formula	symmetry	system	method	result
I1 O6 Sc1 Sn1	P312, no. 149	-	r2SCAN meta-GGA	lattice parameter a 5.360 Å; unit cell dimension c 5.137 Å; density ρ 5.023 g/cm³; mean nearest-neighbor separation 1.985 Å; d_min(O–first shell) 1.893 Å; longest O bond length in the first coordination shell 2.111 Å
Ge1 Sn1 Te2	Cm, no. 8	-	DFT (PBEsol)	lattice parameter a 7.506 Å; b 4.301 Å; unit cell dimension c 7.471 Å; density ρ 6.524 g/cm³; mean nearest-neighbor separation 2.906 Å; β (conventional cell) 109.5 degrees
Ga3 Rh1 Si2 Y3	P-62m, no. 189	-	r2SCAN meta-GGA	lattice parameter a 6.869 Å; unit cell dimension c 4.201 Å; density ρ 6.142 g/cm³; mean nearest-neighbor separation 2.723 Å
Zn2SSe	P3m1	+0.75% uniaxial strain along [0001]	r2SCAN meta-GGA	lattice parameter a 3.894 Å; unit cell dimension c 6.460 Å; density ρ 4.734 g/cm³; mean nearest-neighbor separation 2.369 Å; d_min(S–first shell) 2.341 Å; longest S bond length in the first coordination shell 2.368 Å